monoclinic BiSb$_3$STe$_5$ in Pm; MACE-MPA-0+D3(BJ) (machine-learned potential) (remark: without LO-TO splitting); highest Γ-point phonon frequency: 180 cm-1